First-principles data

At the DFT (r2SCAN) level, a Si interstitial in Al5RhSc [P4/mmm] (remark: with one Al atom pushed out of its site) shows a relaxation volume of one Si interstitial of 2.6 Å3.
At the DFT (r2SCAN) level, a Si interstitial in ZnCd5O6 [C2/m] shows a relaxation volume of one Si interstitial of 51.6 Å3 and a net spin moment change of the simulation cell after inserting one silicon atom of 0.00 μ_B.
At the r2SCAN+rVV10 level, a Si interstitial in Th5Pr3As8 [R-3m] (remark: 4f moments left out) shows a relaxation volume of one Si interstitial of 16.8 Å3 and a net spin moment change of the simulation cell after inserting one silicon atom of 0.00 μ_B.
According to DFT (r2SCAN), a Si interstitial in Al5Pd6 [Immm] has a relaxation volume of one Si interstitial of 7.4 Å3 and a net spin moment change of the simulation cell after inserting one silicon atom of 0.00 μ_B.
According to DFT (r2SCAN), a Si interstitial in GaNiLa2 [P21/m] (remark: with one Ni atom pushed out of its site) has a relaxation volume of one Si interstitial of 19.8 Å3.
According to r2SCAN+rVV10, a Si interstitial in Cu2AgSbTe4 [I-42m] has a relaxation volume of one Si interstitial of 1.8 Å3 and a net spin moment change of the simulation cell after inserting one silicon atom of 0.00 μ_B.
According to r2SCAN+U, interstitial Si in HoY3Fe4Ge8O28 [P1] (remark: 4f moments left out) has a relaxation volume of one Si interstitial of 43.0 Å3 and a net spin moment change of the simulation cell after inserting one silicon atom of 2 μ_B.